At the r2SCAN+rVV10 with HSE06 band edges level, I41/amd TiO2(101) on Pnma MoO3(100), fit 2 shows a valence band offset (TiO2 relative to MoO3) of 1.66 eV and a conduction band offset (TiO2 relative to MoO3) of 2.05 eV.
At the r2SCAN+rVV10 with HSE06 band edges level, the Al(100)/cubic C(100) interface (remark: this method failed a lab check: a barrier's change between two metals on one substrate) shows an E_c − E_F at the interface of 4.57 eV and an E_F − E_v at the interface of 0.737 eV. In experiments on Al on C (diamond), the Schottky barrier for holes is 2.2 eV ((111) face, p-type, not corrected for image-force lowering, internal photoemission yield).